Task: estimate the LDA (VWN) result for Sr2RuTlO6 (Fm-3m, cubic) (remark: not the ground state).
Answer: net spin moment 0.3 μB per atom

Q: What does Hartree-Fock give for LiFeHf2O6 (R3, rhombohedral)?
A: The net spin moment is 0.5 μB per atom.

Q: What does r2SCAN+rVV10 give for NiCN2 (R-3m, rhombohedral) (-4.5% isotropic strain within the (0001) plane)?
A: The net spin moment is 0.0 μB per atom.

Q: What does DFT-r2SCAN give for GdAgO2 (R-3m, rhombohedral)?
A: The net spin moment is 1.8 μB per atom.

Q: What does DFT-r2SCAN give for Cs2MoOBr5 (I4mm, tetragonal) (+1.5% isotropic strain within the (001) plane)?
A: The net spin moment is 0.1 μB per atom.

Q: What does DFT-HSE06 give for Dy2CuAu (Fm-3m, cubic) (+3% shear deformation between [110] and [001])?
A: The net spin moment is 2.6 μB per atom.

Task: estimate the DFT (LDA) result for Ti2Fe3S4 (Cm, monoclinic).
Answer: net spin moment 0.7 μB per atom

Q: What does PBEsol+SOC give for BaMn2Sn2 (I4/mmm, tetragonal) (+2.25% shear deformation between [100] and [001])?
A: The net spin moment is 0.0 μB per atom.

Task: estimate the DFT-PBEsol result for VNiC (P-62m, hexagonal).
Answer: net spin moment 0.0 μB per atom

Q: What does DFT-PBEsol give for Ru2FePd5 (I4/mmm, tetragonal) (remark: not the ground state)?
A: The net spin moment is 0.5 μB per atom.

Task: estimate the rev-vdW-DF2 result for Ba2OsBiO6 (R-3, rhombohedral) (remark: not the ground state).
Answer: net spin moment 0.3 μB per atom

Task: estimate the r2SCAN+rVV10 result for CaMnSi2O6 (R-3, rhombohedral) ([11-20] axis strained uniaxially by -3%).
Answer: net spin moment 0.5 μB per atom

Q: What does B3LYP give for CaCoS2O8 (C2/m)?
A: The net spin moment is 0.2 μB per atom.

Task: estimate the HLE17 result for Ta2VC (P63/mmc, hexagonal) (lattice parameters set to Ta2AlC values).
Answer: net spin moment 0.5 μB per atom

Q: What does DFT-PBEsol give for CaMg2VO4 (Cmmm, orthorhombic) (remark: not the ground state)?
A: The net spin moment is 0.4 μB per atom.

Q: What does DFT-r2SCAN give for Cu2SiO4 (I-42d, tetragonal)?
A: The net spin moment is 0.3 μB per atom.